Simulation summary

compound	symmetry	case	method	quadrupole coupling eQVzz/h of ⁶⁹Ga [MHz]	net spin on the atom (in its Voronoi cell) [electrons]
wurtzite gallium nitride	-	In_Ga-Zn_Ga complex, charge 0, spin 1/2, about Cs symmetry, nucleus: Ga with 4 N at 1.93 to 1.96 Å, 1.95 Å from the atom with the most spin, mean of 2 alike	DD-PBE0 on HSE06 geometries	10.8	-0.003
θ-alumina	C2/m	Ga_Al-Mg_Al complex, charge +1, spin 1, on the Al site with 4 O at a mean 1.77 Å and the Al site with 6 O at a mean 1.93 Å, about C1 symmetry, nucleus: Ga with 4 O at 1.81 to 1.85 Å, part of the defect, 4.24 Å from the atom with the most spin	DD-PBE0 on HSE06 geometries	17.9	0.000